Simulation summary

the aqueous cleavage of the Si-N bond of Si(NH2)3-NH2 (a cluster model of silicon nitride) by acid hydrolysis with H3O⁺ (6 further explicit waters, etchant at 1 mol/L, associative path) was studied in ωB97M-V/SMD//B3LYP-D4 (remark: this method missed its lab check), where its relative free energy of the product complex (PC) at 25 °C, with the sum of the isolated reactants set to zero equals -153.1 kJ/mol.
the 2HF-mediated cleavage of the Si–N bond in the SiO_xN_y cluster Si(OSiH3)2(NH2)–NHSiH3 in aqueous solution (3 further explicit waters, etchant at 1 mol/L, its parts already together, associative path) was studied in r2SCAN-D4/SMD//B3LYP-D4 (remark: this method missed its lab check), where its relative free energy of the product complex (PC) at 25 °C, with the sum of the isolated reactants set to zero equals -65.9 kJ/mol.
Si-O bond breaking by H2O in the water-solvated Si(OH)2F-OSi(OH)3 cluster model of SiO2 (6 further explicit waters, in pure water, associative path) was studied in LC-ωPBE-D3(BJ)/SMD//B3LYP-D4 (remark: this method missed its lab check), where its relative free energy of the product complex (PC) at 25 °C, with the sum of the isolated reactants set to zero equals 14.9 kJ/mol.
In–As bond cleavage in In(OH)2(H2O)-AsH2 (a cluster model of InAs) by HF in aqueous solution (1 further explicit water, etchant at 1 mol/L, a path on which the metal first binds the new group) was studied in DLPNO-CCSD(T)/CBS//B3LYP-D4 plus ωB97M-V/SMD solvation (remark: this method missed its lab check; includes the metal's uptake of water; the metal may hold too few waters), where its relative free energy of the product complex (PC) at 25 °C, with the sum of the isolated reactants set to zero equals 24.2 kJ/mol.
OH⁻-induced Si–Si cleavage of Si(SiH3)2(OH)-SiH3 in water (cluster model for Si) (4 further explicit waters, etchant at 1 mol/L, associative path) was studied in ωB97M-V/SMD//B3LYP-D4 (remark: this method missed its lab check), where its relative free energy of the product complex (PC) at 25 °C, with the sum of the isolated reactants set to zero equals -105.1 kJ/mol.
Si–N scission by HF2⁻(aq) at Si(NH2)2-NH in cyclo-Si(NH2)2NH(SiH2NH)3 (Si3N4 cluster model) (3 further explicit waters, etchant at 1 mol/L, associative path) was studied in r2SCAN-D4/SMD//B3LYP-D4 (remark: this method missed its lab check), where its relative free energy of the product complex (PC) at 25 °C, with the sum of the isolated reactants set to zero equals -63.1 kJ/mol.